First-principles data

Er₃Cu₄Sn₄(011) surface (Immm)
functional: r²SCAN
r²SCAN adsorption energy E_ads of molecularly adsorbed H₂: -0.27 eV